Within GAM, Se3W [Im-3] is found to have a volume per atom of 23.8 Å³/atom.
Experimentally, unstrained Mg2SiO4 (forsterite) has a refractive index of 1.65 (at 589 nm, mean of principal indices). Experimentally, unstrained Mg2SiO4 (forsterite, Pnma) has a size of the birefringence of 0.035 (at 589 nm). Mg2SiO4 [P-3m1] (+3% biaxial strain in the (0001) plane, other dimensions held) was studied in GGA-PBEsol, where its lowest zone-center optical phonon frequency (negative if imaginary) equals 149.4 cm⁻¹, its average electronic part of the relative permittivity equals 2.885, its static refractive index n(0) averaged over directions equals 1.699 and its n_e − n_o equals 0.018.
GaSe3Sn [P-31m] was studied in HSE06+D3(BJ) (remark: doubtful: it includes the strain energy of another functional's geometry), where its enthalpy of formation equals -0.37 eV atom⁻¹.
Within optB88-vdW, CaSiZn2 [R-3m] is found to have a D(E) averaged from about 0.2 eV below to about 0.2 eV above E_F of 0.446 states/eV per atom and an average electron speed at the Fermi level of 6.407 10⁵ m/s.
Within r2SCAN+D3(BJ), HfSnPt2Se8 [P2/m] (+1.2% uniaxial strain along [100]) is found to have an elastic strain energy of 1.039 meV atom⁻¹ and a uniaxial stress (tension positive) of 1.180 GPa.
CaPd2Sn [R-3m] (under uniaxial strain of +3% in the [1-100] direction) was studied in r²SCAN (remark: without LO-TO splitting), where its ω_max(Γ) equals 218 cm⁻¹.
Within TM, AlBN2 [P-4m2] (biaxially strained by -0.75% in the (110) plane) is found to have an elastic strain energy of 1.392 meV atom⁻¹ and an average in-plane normal stress (+ tensile, − compressive) of -3.511 GPa.
CaCdSr [P4/nmm] was studied in r2SCAN+D3(BJ), where its D(E) averaged from about 0.2 eV below to about 0.2 eV above E_F equals 0.980 states/eV per atom.
Within optB88-vdW, MoS4Sn [R3m] is found to have a volume per atom of 20.5 Å³/atom.
Within DFT-LDA, AsAuCaSr [F-43m] is found to have a ν (Hill average) of 0.273, an isotropic aggregate V_P of 3.784 km s⁻¹, a polycrystalline transverse sound velocity of 2.114 km s⁻¹ and a θ_D from the mean sound velocity of 244.1 K.
Within M06-SX, Y2SSe2 [Immm] is found to have a calculated smallest valence-to-conduction band gap at the same k-point of 2.633 eV.
WC-type NbN [P-6m2] (+2.4% shear strain between [11-20] and [0001]) was studied in MACE-MPA-0 (machine-learned potential), where its elastic strain energy equals 2.724 meV atom⁻¹ and its τ_shear equals 3.307 GPa.
Within r²SCAN, AgHfNbO5 [C2/c] (fixed AgHfVO5 cell) (remark: doubtful: it relaxed to a cell whose proportions differ from the given one's by over 8%; without LO-TO splitting) is found to have an ω_max(Γ) of 926 cm⁻¹.
Within rMS-RPBEl, Ag2CdSe4Si [I-42m] is found to have a directionally averaged hole effective mass (harmonic mean) of 0.746 m0.
BaCaAuAs [F-43m] was studied in GGA-PBEsol (remark: doubtful), where its average electronic part of the relative permittivity equals 26.02, its isotropic average of the lattice thermal conductivity tensor at room temperature equals 0.682 W/(m K) and its static refractive index n(0) averaged over directions equals 5.101.
2H-MoTe2 was studied in PBEsol+DMFT, where its maximum PM-phase persistent d-shell moment equals 0.072 Bohr magnetons and its max. instantaneous d moment equals 1.785 Bohr magnetons.
VWIrPt [Pmmm] (on the lattice of VWIrNi) was studied in r²SCAN, where its room-temperature resistivity equals 7.7 μΩ-cm.
Within PET-OMat-S (machine-learned potential), FeB-type MnB [Pnma] (+2% biaxial strain in the (100) plane) is found to have an elastic strain energy of 11.23 meV atom⁻¹ and an average in-plane normal stress (+ tensile, − compressive) of 10.71 GPa.
AgMo5NbPt [Pmm2] was studied in PET-MAD-S 1.6 (machine-learned potential), where its volume per atom equals 15.9 Å³/atom.
Ce2O2Se [P-3m1] was studied in GGA-PBEsol, where its density ρ equals 6.993 g/cm3, its average nearest-neighbor distance ⟨d_NN⟩ equals 2.470 Å, its a equals 3.936 Å, its lattice parameter c equals 6.924 Å and its ⟨d_NN⟩ (Ce site, 4-fold coordination) equals 2.344 Å.
Ag7Ni [Fm-3m] was studied in GGA-PBEsol, where its bulk modulus B equals 129 GPa.
BrClCuLi4P [Imm2] was studied in GGA-PBEsol, where its CBM effective mass equals 0.55 m0.
OSSn [P21212] was studied in rVV10 (remark: without LO-TO splitting), where its ω_max(Γ) equals 509 cm⁻¹.
Within GGA-PBEsol, BaCdInPt2 [F222] (remark: doubtful: it relaxed to a cell whose proportions differ from the given one's by over 8%) is found to have an enthalpy of formation of -0.59 eV atom⁻¹.
AsCa2MgP [Cmc21] was studied in r²SCAN, where its lowest zone-center optical phonon frequency (negative if imaginary) equals 100.0 cm⁻¹, its average electronic part of the relative permittivity equals 7.419 and its static refractive index n(0) averaged over directions equals 2.724.
LiScNiPb [F-43m] was studied in GGA-PBEsol (remark: without LO-TO splitting), where its ω_max(Γ) equals 388 cm⁻¹.
Within SCAN+rVV10, CdSeTe2Zn2 [P2] (remark: doubtful) is found to have a directionally averaged hole effective mass (harmonic mean) of 0.313 m0.
HfO7Si2Sn [C2] was studied in optPBE-vdW, where its CBM effective mass equals 1.19 m0.
CSn [R3m] was studied in r²SCAN (remark: doubtful), where its average electronic part of the relative permittivity equals 9.417 and its static refractive index n(0) averaged over directions equals 3.069.
AgRh [P-3m1] was studied in r²SCAN, where its density ρ equals 11.35 g/cm3, its average nearest-neighbor distance ⟨d_NN⟩ equals 2.689 Å, its a equals 2.767 Å, its lattice parameter c equals 9.303 Å and its ⟨d_NN⟩ (Ag site, 12-fold coordination) equals 2.836 Å.
MgO4SrZn2 [I-42m] was studied in SevenNet-l3i5 (machine-learned potential), where its volume per atom equals 13.3 Å³/atom.
TlBr2I [P63/mmc] was studied in GGA-PBEsol, where its directionally averaged hole effective mass (harmonic mean) equals 1.788 m0, its c11 equals 10.18 GPa, its c12 equals 9.13 GPa, its c13 equals 13.10 GPa and its c33 equals 25.67 GPa.